Simulation summary

According to PET-OMat-S (machine-learned potential), Pd2Co2SiGe (P3m1) (remark: doubtful: it relaxed to a cell whose proportions differ from the given one's by over 8%) has an average volume per atom of 13.6 Å^3/atom.
At the PET-OMat-S (machine-learned potential) level, Pb2Ge2Se3Te3 (Cm) shows an average volume per atom of 29.1 Å^3/atom.